DFT results

* Ca₂RhNbO₆ (P2₁/c, no. 14), (101̄) slab, 2 O termination above O: r2SCAN E − E_VBM of occupied surface states 0.21 eV, bulk CBM minus lowest unoccupied surface-state energy 0.42 eV, azimuthally averaged tensile surface stress 2.1 N/m
* Ti₂Ni₂GaSb (I4̄2d, no. 122), (101) slab, half a plane of Ni termination above TiSb, Ni and TiGa: r2SCAN E − E_VBM of occupied surface states 0.27 eV, bulk CBM minus lowest unoccupied surface-state energy 0.14 eV, azimuthally averaged tensile surface stress 1.8 N/m
* thulium tantalate (P2/c, no. 13), (001) slab, half a plane of O termination above O: r2SCAN (remark: 4f levels left out) E − E_VBM of occupied surface states 0.42 eV, azimuthally averaged tensile surface stress 3.4 N/m
* CuFeO3 (R-3), (10-11) surface, ending in O over Cu, O and Fe: r²SCAN+U E − E_VBM of occupied surface states 0.36 eV, bulk CBM minus lowest unoccupied surface-state energy 0.15 eV, azimuthally averaged tensile surface stress 0.2 N/m
* CaNb2O6 (C2/m), (10-1) surface, ending in O over O and NbO: r2SCAN E − E_VBM of occupied surface states 0.60 eV, azimuthally averaged tensile surface stress 1.8 N/m
* LiBa2Cu3O6 (Fmmm), (111) surface, ending in O over LiCu2O3: r2SCAN E − E_VBM of occupied surface states 0.25 eV, azimuthally averaged tensile surface stress 0.2 N/m
* Gd2B4O9 (P-1), (10-1) surface, ending in BO over O: r2SCAN E − E_VBM of occupied surface states 0.29 eV, bulk CBM minus lowest unoccupied surface-state energy 0.11 eV, azimuthally averaged tensile surface stress 1.7 N/m
* TiV2O7 (Pa-3), (100) surface, ending in O over V: r2SCAN E − E_VBM of occupied surface states 0.25 eV, azimuthally averaged tensile surface stress 0.5 N/m
* sodium disulfate (P1̄, no. 2), (100) slab, half a plane of O termination above half a plane of O and O: r2SCAN E − E_VBM of occupied surface states 0.35 eV, azimuthally averaged tensile surface stress 0.7 N/m
* Bi₅Nb₂O₁₂ (C2/m, no. 12), (101̄) slab, O termination above O and Bi: r2SCAN E − E_VBM of occupied surface states 0.34 eV, bulk CBM minus lowest unoccupied surface-state energy 0.26 eV, azimuthally averaged tensile surface stress 0.5 N/m
* Zn₂InGaO₅ (P6₃/mmc, no. 194), (101̄2) slab, half a plane of O termination above O, half a plane of Ga, Zn, half a plane of O and O: r2SCAN E − E_VBM of occupied surface states 0.11 eV, azimuthally averaged tensile surface stress 0.8 N/m
* Sr₃Se₂S (Immm, no. 71), (001) slab, Se termination above Sr: r²SCAN+rVV10 E − E_VBM of occupied surface states 0.67 eV, azimuthally averaged tensile surface stress 0.6 N/m